First-principles data

According to r2SCAN, N_i at the 90° Si-core Shockley partial in the basal plane of SiC [P6₃mc] (4H polytype, Burgers vector 1/3⟨1-100⟩, line along ⟨11-20⟩, glide plane (0001), core structure: glide set, with the double-period reconstruction, one defect per 12.3 Å of line) has a distance between N and its closest neighboring atom at the core, charge +1 of 1.50 Å, a Löwdin Q(N), core site, charge state +1 of -0.72 e, a distance from the dislocation core center to the most stable site, q = +1 of 0.9 Å and an excess Voronoi volume of its most stable site in the clean dislocation core, for charge state +1 of 5.6 %.

According to r²SCAN on HSE06 geometries, Be on Al's site next to Sc on Al's site in wurtzite AlN [P63mc] (charge +1, spin 1, about C1 symmetry) has a total spin population on the Al atoms of 0.01 electrons, a total spin population on the Be atoms of 0.00 electrons, a total spin population on the N atoms of 1.93 electrons and a total spin population on the Sc atoms of 0.06 electrons.

At the ωB97M-V//ωB97X-D3(BJ) level, the gas-phase dissociation La(SiMe3)Cl2⁺ → La(SiMe3)Cl⁺ (rearranged) + Cl (remark: not checked against measurements) shows an energy change on dissociation at 0 K of 3.71 eV.

According to HSE06 on r²SCAN geometries, an O atom (bonded to 2 In and 1 Ga at 1.91 to 2.15 Å) in amorphous indium gallium zinc oxide with an atomic ratio of In:Ga:Zn = 3:1:1 (pristine, quenched model 5) (remark: such values missed their lab check; a learned potential made the glass) has a C_Q(¹⁷O) of 5.77 MHz.

At the PBE0-D3(BJ)/SMD//B3LYP-D4 level, the reaction in which H₃PO₄ cleaves the B–O bond of the borosilicate glass model fragment B(OH)₂-OSi(OH)₃ in an aqueous medium (cluster-continuum, 1 added explicit waters, etchant at 1 M, addition–elimination via an adduct) (remark: this method missed its lab check) shows a complexation free energy at 25 °C (reactant complex minus separated reactants) of -0.2 kJ mol⁻¹, a ΔG_TS1 relative to the sum of the isolated reactants (B–O bond making, T = 25 °C) of 37.9 kJ mol⁻¹, a free energy of the adduct intermediate relative to the isolated reactants at 25 °C of 32.1 kJ mol⁻¹, a Gibbs free energy of TS2 (B–O bond cleavage with H transfer) relative to the separated reactants at 25 °C of 43.6 kJ mol⁻¹ and a free energy of the product complex with respect to the isolated reactants at 25 °C of 14.2 kJ mol⁻¹.

At the PBEsol ΔSCF on r²SCAN+rVV10 geometries level, a Si atom (bonded to 3 Cl and Si) of intact adsorbed Si2Cl6 on OH-terminated m-ZrO₂(1̄11) (4.5 bridging OH nm⁻²) (coverage 0.75 × 10¹⁴ cm⁻²) (remark: its lab check passed, but had no case like this; partly dissociated, with a bond stretched by over 18%; a bond of the surface opens) shows a Si 2p3/2 core ionization energy (relative to the vacuum level of the surface with no adsorbate, calibrated using one experimental peak) of 106.60 eV.

According to rev-vdW-DF2//r²SCAN+rVV10, the reaction CH3* + H* → CH4(g) (recombinative desorption) at two top atoms that face each other across a trough (In-CH3 and Sb-H) on otherwise clean InSb(110) (1.80 nm² cell) (remark: r2SCAN+rVV10 missed its lab check on barriers) has an activation energy barrier (Ea) of 0.79 eV and a backward barrier from the adsorbed products of 2.01 eV.

According to rev-vdW-DF2//r²SCAN+rVV10, the etch reaction ZnF2(s) + 2 NMe3(g) → ZnF2(NMe3)2(g) of bulk ZnF2 [P42/mnm] (remark: only r2SCAN+rVV10 has a lab check's verdict) has a net reaction energy per atom removed of 0.32 eV.

At the optB88-vdW on rev-vdW-DF2 geometries level, an ordered monolayer of the sulfonic acid C6H6O3S (R-SO3H → RSO3* + H*, R = phenyl, H* on a surface anion) on bare wurtzite ZnO(10-10) (3.98 molecules per nm², 2 per cell) (remark: not checked against measurements) shows a SAM formation energy per molecule vs the unfunctionalized surface and gas-phase precursor (negative if exothermic) of -2.99 eV.

According to DD-r²SCAN, the P(N)-Hᵢ associate in wurtzite GaN (net magnetization 1 μB (q = 0), 0 μB (q = -1), metastable geometry for q = -1) (remark: one charge is never the lowest (negative U); such barriers missed their lab check, and real ones can be far lower) has a classical barrier to electron trapping by the defect in charge state 0, from configuration-coordinate curves of 0.02 eV, a non-radiative electron-capture barrier by Marcus theory, starting from charge state 0 of 0.00 eV, a classical activation energy for hole capture at charge -1, from the CC diagram of 1.90 eV and a Marcus-theory energy barrier to hole capture, initial charge -1 of 0.38 eV.

According to ωB97M-V//ωB97X-D3(BJ), the gas-phase protolysis Ti(NH2)2Br2 + NH3 → Ti(NH2)3Br + HBr (remark: this method missed its lab check on activation energies; the saddle lies below the separated products) has an activation enthalpy at 298 K relative to the separated reactants on the singlet surface of 50.4 kJ mol⁻¹.

At the G0W0@ωB97X-D3(BJ)//ωB97X-D3(BJ) level, gaseous Si(OMe)(OEt) (name: ethoxo(methoxo)silicon) shows an electron binding energy of occupied level 7, numbered downward from the highest with degenerate levels taken together of 13.8 eV, an electron binding energy of occupied level 8, numbered downward from the highest with degenerate levels taken together of 14.8 eV, an electron binding energy of occupied level 9, numbered downward from the highest with degenerate levels taken together of 15.4 eV, an electron binding energy of occupied level 10, numbered downward from the highest with degenerate levels taken together of 15.8 eV, an electron binding energy of occupied level 11, numbered downward from the highest with degenerate levels taken together of 16.3 eV and an electron binding energy of occupied level 12, numbered downward from the highest with degenerate levels taken together of 16.6 eV.

At the harmonic transition-state theory on rev-vdW-DF2 level, the reaction Ir(MeCp)(chd)* + O* → Ir(chd)* + cyclo[C(CH3)(O)CHCHCHCH]* on Ir(111) precovered with 5.0 O per nm² (1.61 nm² cell, chd: 1,3-cyclohexadiene) (remark: this method missed its lab check on clean surfaces' barriers; the path may rise further; only an estimate, as no saddle converged; may be too fast, as any rise to the separated fragments isn't counted) shows a 200 °C forward rate constant per site at unit coverages, log10(k/s⁻¹) of -7.1, a 300 °C forward rate constant per site at unit coverages, log10(k/s⁻¹) of -3.3 and a 400 °C forward rate constant per site at unit coverages, log10(k/s⁻¹) of -0.7.

At the PBEsol ΔSCF on r²SCAN+rVV10 geometries level, a Cl atom (in Cl2Hf; bonded to Hf, and to 2 Ti of the surface; one of 2 alike) of reacted HfCl4 (split into Cl2Hf (on Ti) and 2 × Cl (on Ti)) on Ti(0001) (clean surface) (coverage 0.84 × 10¹⁴ cm⁻²) (remark: its lab check passed, but had no case like this; other products may be lower) shows a binding energy of the Cl 2p3/2 photoemission line (zero at the Fermi level, calibrated using one measured line) of 199.77 eV.

At the HSE06-D3//r²SCAN+rVV10 level, octafluorocyclobutane adsorbed on aminated monoclinic HfO2(001), with 3.8 bridging NH2 and 3.8 bridging OH per nm² (coverage 0.95 per nm², intact) (remark: not checked against measurements; the surface is metastable, as it has a lower form) shows an adsorption energy E_ads (negative = exothermic) of -0.39 eV.

According to ωB97M-V//ωB97X-D3(BJ), the reactant complex of the gas-phase protolysis Mo(NH2)2F4 + NH3 → Mo(NH2)3F3 + HF (singlet) (remark: not checked against measurements) has a 298 K enthalpy referenced to the isolated reactants of -63.4 kJ mol⁻¹.

At the rev-vdW-DF2 level, the sublimation 1/2 Ti2(iPr-amd)2Cl6(s) → TiC8Cl3H17N2(g) (molecular crystal, space group P21/c, 2 formula units per primitive cell) (remark: this method missed its lab check on differences between like compounds; this functional's sublimation energies depend on the pseudopotentials) shows a vibrationless sublimation energy Δ_subE at 0 K of 121.5 kJ mol⁻¹ and an enthalpy of sublimation at 298 K of 117.4 kJ mol⁻¹.

At the PBEsol on r²SCAN geometries level, Nb in solid solution in TiSi [Pnma] (chemical-potential range limited by precipitation of the pure elements or by vacancies forming spontaneously, without other compounds as competing phases) (remark: not checked against measurements; this route is in doubt) shows an activation energy for interstitial diffusion at equilibrium under Ti-rich conditions, referenced to the most stable site of 6.37 eV and an activation energy for interstitial diffusion at equilibrium under Si-rich conditions, referenced to the most stable site of 8.08 eV.

At the r2SCAN level, the point defect Arᵢ in WO₃ [P2₁/c] shows a r_min(Ar–O), charge state q = 0 of 2.52 Å.

At the ωB97X-D3(BJ) level, the gas-phase reaction RuCp2 + Si(OH)(OSiH3)3 → RuCp(OH) + Si(OSiH3)3(cyclo[CHCHCHCHCH]) (second reactant: a molecular model of a lone silanol; surface modeled: silica) shows a R_Ru–C (reacting bond in reactant 1) of 2.17 Å, a Mayer bond order (MBO) of the reactive Ru–C bond in the first reactant of 2.44, a Ru Hirshfeld charge (first reactant) of 0.30 e, a second reactant's reacting Si–O bond length of 1.63 Å, a Mayer bond order of the second reactant's reacting silicon–oxygen bond of 1.34 and a second reactant's Hirshfeld charge on the reaction-site silicon atom of 0.61 e.

At the DD-r²SCAN level, the Hf(Si)-Hf(Si) associate in low quartz (SiO₂) (lowest-energy structure taken separately for each charge) (remark: the supercell may bias an open shell's anisotropy; depends on the cell's size; not checked against measurements) shows a lowest principal value of the force dipole tensor at defect charge q = +1, Fermi level at the top of the valence band (positive when it dilates the crystal) of -4.0 eV, an intermediate principal component of the defect elastic dipole in charge state +1, Fermi energy at the valence-band maximum, positive for a defect that expands the host of 2.8 eV and a largest principal value of the elastic dipole tensor in charge state +1 with the Fermi level at the VBM (positive for lattice expansion) of 14.1 eV.

According to rev-vdW-DF2, H loss from Si₃H₈* to give SiH₃SiH₂SiH₂* and H* on the Si-terminated (110) facet of Mo₃Si already carrying 7.4 Br adatoms per nm² (1.35 nm² of surface per periodic cell) (remark: this method missed its lab check on clean surfaces' barriers; the layer rearranges into a higher form than its reference, and a lower one may exist; only an estimate, as no saddle converged; it binds differently on the clean surface) has a coverage-induced shift of the transition-state energy from its clean-surface value, both relative to the gas phase of 2.64 eV.

At the r²SCAN+rVV10//rev-vdW-DF2 level, CH₂CH(O)CCH/Rh(100) (remark: the same calculation in rev-vdW-DF2 missed its lab check) shows a formation energy referenced to gas-phase CH₄, H₂O and H₂ of 4.18 eV.

At the rev-vdW-DF2 on r²SCAN+rVV10 geometries level, the reaction B-N + CH3OH → B-OCH3 + H-N of one molecule with one B-N bond in amorphous SiBCN with 8 at.% H (Si₂₈B₂₄N₅₄C₈H₁₀ model) (one scissile bond of 1.45 Å picked for a low-energy TS, attacked B centre bearing 3 N, departing N bearing 1 H and 2 B at 104° and 118° to the scissile bond) (remark: barely checked against measurements; the glass is a bond-switching model; this glass's gap and easiest reactions may be those of defects; probably about 0.2 eV too low, to judge by coupled cluster on molecules; the attacked bond doesn't fully break) shows a transition-state energy relative to the gas-phase molecule and pristine glass of -0.75 eV.